Computed values

Formula  Symmetry  Theory  Remark  Result
Ba2AsP7  P1  PET-OMAD-S (machine-learned potential)  -  shear modulus (VRH average) 15.43 GPa; Hill Young's modulus E$_{H}$ 38.73 GPa; polycrystalline Poisson's ratio ν (Hill average) 0.255; longitudinal acoustic velocity (polycrystalline average) 3.530 km/s; S-wave velocity of the polycrystalline material 2.025 km/s; Debye temperature from elastic constants 229.1 K
ordered ZrTa$_{1.5}$Nb$_{1.5}$O$_{6}$  P1  SevenNet-0 (machine-learned potential)  -  shear modulus (VRH average) 43.17 GPa; Hill Young's modulus E$_{H}$ 115.1 GPa; ω$_{max}$(Γ) of the simulation cell 632.9 1/cm; enthalpy of mixing ΔH$_{mix}$ from the R$\bar{3}$ end members ZrNb$_{3}$O$_{6}$ and ZrTa$_{3}$O$_{6}$ -11.00 meV per atom; polycrystalline Poisson's ratio ν (Hill average) 0.333; longitudinal acoustic velocity (polycrystalline average) 4.991 km/s
CaCu$_{2}$SiS$_{2}$Se$_{2}$  Fmm2  r²SCAN  -  shear modulus (VRH average) 23.58 GPa; Hill Young's modulus E$_{H}$ 63.02 GPa; polycrystalline Poisson's ratio ν (Hill average) 0.337; longitudinal acoustic velocity (polycrystalline average) 4.826 km/s; S-wave velocity of the polycrystalline material 2.396 km/s
Mn3BiI3  Pm  r²SCAN  not the ground state; doubtful: it relaxed to a cell whose proportions differ from the given one's by over 8%  shear modulus (VRH average) 5.82 GPa; Hill Young's modulus E$_{H}$ 15.33 GPa; maximum site-projected spin moment 4.641 Bohr magnetons; polycrystalline Poisson's ratio ν (Hill average) 0.316; longitudinal acoustic velocity (polycrystalline average) 2.170 km/s; S-wave velocity of the polycrystalline material 1.125 km/s
ordered Hg$_{0.25}$Zn$_{0.75}$Se$_{0.5}$Te$_{0.5}$  P3m1  PET-MAD-S 1.6 (machine-learned potential)  -  shear modulus (VRH average) 21.37 GPa; Hill Young's modulus E$_{H}$ 55.95 GPa; stiffness matrix element C11 75.22 GPa; stiffness matrix element C12 34.18 GPa; stiffness matrix element C13 30.62 GPa; stiffness matrix element C33 100.7 GPa
Ba2SrMgS4  Cmmm  PBEsol  -  shear modulus (VRH average) 25.76 GPa; Hill Young's modulus E$_{H}$ 65.26 GPa; polycrystalline Poisson's ratio ν (Hill average) 0.267; longitudinal acoustic velocity (polycrystalline average) 4.566 km/s; S-wave velocity of the polycrystalline material 2.574 km/s
TiW$_{3}$CN$_{3}$  Amm2  MACE-MPA-0 (machine-learned potential)  -  shear modulus (VRH average) 187.4 GPa; Hill Young's modulus E$_{H}$ 490.8 GPa; polycrystalline Poisson's ratio ν (Hill average) 0.309; longitudinal acoustic velocity (polycrystalline average) 7.056 km/s; S-wave velocity of the polycrystalline material 3.707 km/s; Debye temperature from elastic constants 573.9 K
Ca$_{2}$ScAg$_{3}$ intermetallic  P4/mmm  PET-OMat-S (machine-learned potential)  -  shear modulus (VRH average) 18.41 GPa; Hill Young's modulus E$_{H}$ 48.68 GPa; stiffness matrix element C11 62.51 GPa; stiffness matrix element C12 39.58 GPa; stiffness matrix element C13 34.95 GPa; stiffness matrix element C33 66.94 GPa
Rb$_{3}$Cr$_{3}$Se$_{2}$S$_{4}$  P1  PBEsol  -  shear modulus (VRH average) 31.93 GPa; Hill Young's modulus E$_{H}$ 80.36 GPa; ω$_{max}$(Γ) of the simulation cell 302.4 1/cm; maximum site-projected spin moment 2.879 Bohr magnetons; enthalpy of mixing ΔH$_{mix}$ from the R3m end members RbCrSe$_{2}$ and RbCrS$_{2}$ 8.595 meV per atom; polycrystalline Poisson's ratio ν (Hill average) 0.259
TiRu2  Cmmm  PET-OMat-S (machine-learned potential)  -  shear modulus (VRH average) 51.23 GPa; Hill Young's modulus E$_{H}$ 142.3 GPa; polycrystalline Poisson's ratio ν (Hill average) 0.389; longitudinal acoustic velocity (polycrystalline average) 5.431 km/s; S-wave velocity of the polycrystalline material 2.318 km/s; Debye temperature from elastic constants 319.8 K
In3AlAs2Sb2  Cmm2  BEEF-vdW  -  shear modulus (VRH average) 22.43 GPa; Hill Young's modulus E$_{H}$ 57.21 GPa; polycrystalline Poisson's ratio ν (Hill average) 0.275; empirically predicted hardness H$_{V}$ 3.386 GPa; longitudinal acoustic velocity (polycrystalline average) 3.812 km/s; S-wave velocity of the polycrystalline material 2.123 km/s
ordered Cd$_{0.5}$Hg$_{0.5}$Se$_{0.75}$Te$_{0.25}$  P3m1  LDA  -  shear modulus (VRH average) 14.54 GPa; Hill Young's modulus E$_{H}$ 39.95 GPa; stiffness matrix element C11 72.87 GPa; stiffness matrix element C12 46.21 GPa; stiffness matrix element C13 37.55 GPa; stiffness matrix element C33 86.61 GPa
CaNbOsGa intermetallic  F$\bar{4}$3m  PBEsol  -  shear modulus (VRH average) 53.65 GPa; Hill Young's modulus E$_{H}$ 144.3 GPa; stiffness matrix element C11 216.6 GPa; stiffness matrix element C12 124.3 GPa; stiffness matrix element C44 59.35 GPa
Ca$_{2}$LaSc intermetallic  P4mm  PET-OMat-S (machine-learned potential)  -  shear modulus (VRH average) 12.21 GPa; Hill Young's modulus E$_{H}$ 31.03 GPa; stiffness matrix element C11 42.67 GPa; stiffness matrix element C12 6.40 GPa; stiffness matrix element C13 19.23 GPa; stiffness matrix element C33 28.38 GPa
ScSb$_{3}$SeTe$_{5}$  Pm  PET-OMat-S+D3(BJ) (machine-learned potential)  -  shear modulus (VRH average) 18.63 GPa; Hill Young's modulus E$_{H}$ 47.28 GPa; polycrystalline Poisson's ratio ν (Hill average) 0.269
HfZr2SiO8  P-42m  MACE-MPA-0 (machine-learned potential)  -  shear modulus (VRH average) 82.59 GPa; Hill Young's modulus E$_{H}$ 222.0 GPa; stiffness matrix element C11 376.8 GPa; stiffness matrix element C12 165.7 GPa; stiffness matrix element C13 166.1 GPa; stiffness matrix element C33 385.4 GPa